Calculated properties

| formula | space group | system | theory | result |
|---|---|---|---|---|
| rhombohedral MgGeN2 | R3m | -1.6% isotropic strain within the (0001) plane | MACE-MPA-0+D3(BJ) (machine-learned potential) | V/N 12 Å³/atom |
| Co2IrNiAs2 | P-62m | -1% biaxial strain in the (0001) plane | DFT-PBE | strain along the (0001) plane normal 1.996 % |